compound	case	functional	remark	energy of molecular adsorption, with negative values meaning bound [eV]
pristine (100) surface of TiN	trihydrido(trimethylamine)aluminium adsorbed, simulation cell cross-section 1.16 nm²	r2SCAN+rVV10	not checked against measurements; its electronic state is in doubt	-2.12